First-principles data

At the DFT (PBEsol) level, LiTi2Fe2Rh4Ge3 [P-3m1] shows a shear modulus of 83 GPa and a modulus of elasticity of 221 GPa. According to DD-RSH-CAM with spin-orbit coupling, Y<sub>3</sub>O<sub>3</sub>TeCl [R3m, rhombohedral] has a calculated E<sub>g</sub> of 1.80 eV.